Re2SeS3 in P-1, (012) surface by r²SCAN+rVV10 => surface energy γ 0.74 J/m²
ZnCd2MgSb4 in P21, no. 4, (001) facet by r²SCAN => surface energy γ 0.34 J/m²
Cd2SiAs4 in I-4, (001) surface by r²SCAN (remark: perhaps lowered by a distortion) => surface energy γ 0.28 J/m²
Mg6Ca3Ge2Si3 in P63/m, no. 176, (11-20) facet by r²SCAN (remark: may be polar) => surface energy γ 0.97 J/m²
WSc2B6 in P6/mmm, no. 191, (10-10) facet by r²SCAN => surface energy γ 2.99 J/m²
V-phase AlSc2Si2, (221) facet by GGA-PBEsol => surface energy γ 1.57 J/m²
Al3GaS6 in Pc, no. 7, (110) facet by r²SCAN => surface energy γ 0.53 J/m²
trizirconium tetranitride in Cmmm, no. 65, (110) facet by r²SCAN (remark: perhaps lowered by a distortion) => surface energy γ 0.84 J/m²
LuNaO2 in R-3m, no. 166, (0001) facet by r²SCAN => surface energy γ 1.01 J/m²
AlNb4Ti in P4/mmm, no. 123, (110) facet by LDA => surface energy γ 2.30 J/m²
phosphoric anhydride in P4122, no. 91, (110) facet by r²SCAN => surface energy γ 0.36 J/m²
Zn2AuCs in R3m, no. 160, (0001) facet by r²SCAN => surface energy γ 0.28 J/m²
Fe2CoTe3 in Pmmn, no. 59, (001) facet by r²SCAN => surface energy γ 0.05 J/m²
Al12Ga12Os7 in Pm-3, no. 200, (100) facet by r²SCAN (remark: may be polar) => surface energy γ 1.46 J/m²
LiYS2 in R-3m, (0001) surface by r²SCAN (remark: may be polar) => surface energy γ 1.33 J/m²
argentic oxide in P2/c, no. 13, (110) facet by r²SCAN => surface energy γ 0.57 J/m²